Computed values

r²SCAN gives a (10-12) slab of hexagonal RhB (outermost layer Rh, subsurface 2 B) a change in distance of the outermost Rh atoms from the slab midplane on relaxation of -0.16 Å.
r²SCAN predicts that a (110) slab of Ba (Im-3m, no. 229) (outermost layer Ba, subsurface Ba) has a change in distance of the outermost Ba atoms from the slab midplane on relaxation of -0.09 Å.
r²SCAN predicts that a (001) slab of Ag2TeO4 (C2/c, no. 15) (outermost layer a half layer of Ag, subsurface O) has a change in distance of the outermost Ag atoms from the slab midplane on relaxation of -0.37 Å.
r²SCAN predicts that a (100) slab of NaCl-type SnAs (outermost layer SnAs, subsurface SnAs) has a change in distance of the outermost As atoms from the slab midplane on relaxation of -0.01 Å and a change in distance of the outermost Sn atoms from the slab midplane on relaxation of -0.13 Å.
r²SCAN gives the (101) surface of CaIr2Si2 (I4/mmm) (ending in Si over Ir) a change in distance of the outermost Si atoms from the slab midplane on relaxation of 0.21 Å.
r2SCAN+rVV10 gives a (100) slab of rock-salt ScBi (outermost layer ScBi, subsurface ScBi) a change in distance of the outermost Sc atoms from the slab midplane on relaxation of -0.14 Å and a change in distance of the outermost Bi atoms from the slab midplane on relaxation of 0.15 Å.
r²SCAN predicts that a (001) slab of Ag3PO4 (C2/c, no. 15) (outermost layer a half layer of Ag, subsurface Ag and O) has a change in distance of the outermost Ag atoms from the slab midplane on relaxation of -0.74 Å.
r²SCAN gives a (101) slab of Li2LaTa2O7 (I4/mmm, no. 139) (outermost layer a half layer of La, subsurface O) a change in distance of the outermost La atoms from the slab midplane on relaxation of -0.28 Å.
r²SCAN predicts that a (100) slab of Fe5CoGe6 (P2/m, no. 10) (outermost layer a half layer of FeCo, subsurface FeGe3) has a change in distance of the outermost Fe atoms from the slab midplane on relaxation of -0.20 Å and a change in distance of the outermost Co atoms from the slab midplane on relaxation of -0.34 Å.
r²SCAN gives a (111) slab of perovskite LiNiH3 (outermost layer a half layer of Ni, subsurface LiH3) a change in distance of the outermost Ni atoms from the slab midplane on relaxation of -0.98 Å.
r²SCAN gives a (10-1) slab of Ba3Si4P6 (P21/m, no. 11) (outermost layer a half layer of Ba, subsurface Si) a change in distance of the outermost Ba atoms from the slab midplane on relaxation of -0.42 Å.
r²SCAN predicts that a (001) slab of MgNiIr (Imma, no. 74) (outermost layer a half layer of Ni, subsurface Mg) has a change in distance of the outermost Ni atoms from the slab midplane on relaxation of -0.12 Å.
r2SCAN+rVV10 gives a (001) slab of anti-Ruddlesden-Popper Ba4Sb2O (outermost layer Ba, subsurface Sb) a change in distance of the outermost Ba atoms from the slab midplane on relaxation of -0.01 Å.
r²SCAN predicts that a (001) slab of Ca5Ga2N4 (Cmce, no. 64) (outermost layer Ga, subsurface Ca) has a change in distance of the outermost Ga atoms from the slab midplane on relaxation of 0.08 Å.
r²SCAN predicts that a (100) slab of Fe2CuGe2 (Pmma, no. 51) (outermost layer a half layer of FeCu, subsurface FeGe2) has a change in distance of the outermost Fe atoms from the slab midplane on relaxation of -0.13 Å and a change in distance of the outermost Cu atoms from the slab midplane on relaxation of -0.20 Å.
r²SCAN gives a (011) slab of MoPt2-type WPt2 (outermost layer Pt, subsurface W) a change in distance of the outermost Pt atoms from the slab midplane on relaxation of -0.06 Å.
r²SCAN gives a (010) slab of Mg2OS (Pmmn, no. 59) (outermost layer Mg2OS, subsurface Mg2OS) a change in distance of the outermost O atoms from the slab midplane on relaxation of 0.02 Å and a change in distance of the outermost S atoms from the slab midplane on relaxation of 0.01 Å.
r²SCAN gives a (10-10) slab of Zr6SnBi2 (P-62m, no. 189) (outermost layer Zr, subsurface Bi) a change in distance of the outermost Zr atoms from the slab midplane on relaxation of -0.33 Å.
r2SCAN+rVV10 gives a (110) slab of SrBi3 (Pm-3m, no. 221) (outermost layer a half layer of Bi, subsurface SrBi) a change in distance of the outermost Bi atoms from the slab midplane on relaxation of -0.25 Å.
r²SCAN predicts that the (110) surface of ZnTa2O6 (P42/mnm) (ending in 2 O over O) has a change in distance of the outermost O atoms from the slab midplane on relaxation of 0.10 Å.
r²SCAN predicts that a (101) slab of HoPO4 (I41/amd, no. 141) (outermost layer Ho, subsurface 2 O) has a change in distance of the outermost Ho atoms from the slab midplane on relaxation of -0.28 Å.
r2SCAN+rVV10 gives the (001) surface of KSn2Cl5 (I4/mcm) (ending in half a plane of Sn2Cl over 2 Cl) a change in distance of the outermost Sn atoms from the slab midplane on relaxation of -0.17 Å and a change in distance of the outermost Cl atoms from the slab midplane on relaxation of 0.62 Å.
r²SCAN gives the (110) surface of Pt4B3 (C2/c) (ending in B over Pt and PtB) a change in distance of the outermost B atoms from the slab midplane on relaxation of -0.41 Å.
r2SCAN+rVV10 predicts that a (100) slab of PrSbTe (P4/nmm, no. 129) (outermost layer PrSbTe, subsurface PrSbTe) has a change in distance of the outermost Pr atoms from the slab midplane on relaxation of -0.28 Å, a change in distance of the outermost Sb atoms from the slab midplane on relaxation of 0.02 Å and a change in distance of the outermost Te atoms from the slab midplane on relaxation of 0.25 Å.
r²SCAN predicts that a (10-10) slab of TmMn2 (P63/mmc, no. 194) (outermost layer Tm2Mn, subsurface Mn) has a change in distance of the outermost Mn atoms from the slab midplane on relaxation of -0.05 Å and a change in distance of the outermost Tm atoms from the slab midplane on relaxation of -0.02 Å.
r²SCAN gives the (110) surface of ScTa4C4 (I4/m) (ending in half a plane of Sc over TaC) a change in distance of the outermost Sc atoms from the slab midplane on relaxation of -0.02 Å.
r²SCAN predicts that a (101) slab of TbFe2Si2 (I4/mmm, no. 139) (outermost layer a half layer of Tb, subsurface Fe) has a change in distance of the outermost Tb atoms from the slab midplane on relaxation of -0.26 Å.
r²SCAN predicts that a (011) slab of Sr3Al2Ge2 (Immm, no. 71) (outermost layer a half layer of Sr, subsurface Sr and Ge) has a change in distance of the outermost Sr atoms from the slab midplane on relaxation of -0.18 Å.
r2SCAN+rVV10 predicts that a (001) slab of PdTe5 (P2/m, no. 10) (outermost layer a half layer of Te, subsurface Te and Te) has a change in distance of the outermost Te atoms from the slab midplane on relaxation of -0.31 Å.
r²SCAN predicts that the (100) surface of MgMo2O7 (P21/c) (ending in O over O and Mo) has a change in distance of the outermost O atoms from the slab midplane on relaxation of -0.25 Å.
r²SCAN gives a (110) slab of CuHg2GaS4 (I-4, no. 82) (outermost layer a half layer of CuHg, subsurface S) a change in distance of the outermost Cu atoms from the slab midplane on relaxation of -0.78 Å and a change in distance of the outermost Hg atoms from the slab midplane on relaxation of -0.76 Å.
r²SCAN gives a (001) slab of Cu2FeSiSe4 (I-42m, no. 121) (outermost layer a half layer of Cu, subsurface 2 Se) a change in distance of the outermost Cu atoms from the slab midplane on relaxation of -1.26 Å.